Calculated properties

1. SiO2(101) (α-cristobalite, 4.9 single silanols/nm²), band of the Si-O stretch of OH bonded to Si (the higher in wavenumber of 2 such; one mode per cell) at the reacting site after the step O-SiMe3* + SiH(NMe2)3 → O-SiH(NMe2)2* + SiMe3(NMe2) (earlier: SiMe3(NMe2) binds at O-H and loses NMe2 as HNMe2), 1.6 nm² supercell: rev-vdW-DF2 (remark: the product may have lower forms) mean bond distance of the stretching bonds 1.624 Å